* Y2Ge3O9 in P63/mcm: DFT-HSE06 formation enthalpy -2.42 eV per atom
* Cu2SiSe3 in Cc: r2SCAN+rVV10 formation enthalpy -0.34 eV per atom
* MoTe in P6₃/m, no. 176: r2SCAN+rVV10 formation enthalpy -0.24 eV per atom
* Mg₄TeS₃ in Pm3̄m, no. 221: DFT-r2SCAN formation enthalpy -1.38 eV per atom
* LuRhGe in Pnma: r2SCAN+rVV10 formation enthalpy -1.06 eV per atom
* YPd2Si2 in I4/mmm: DFT-r2SCAN formation enthalpy -0.98 eV per atom
* In₂GaAs₃ in I4̄m2, no. 119: r2SCAN+rVV10 formation enthalpy -0.37 eV per atom
* HfSe5 in Cmcm: r2SCAN+rVV10 formation enthalpy -0.76 eV per atom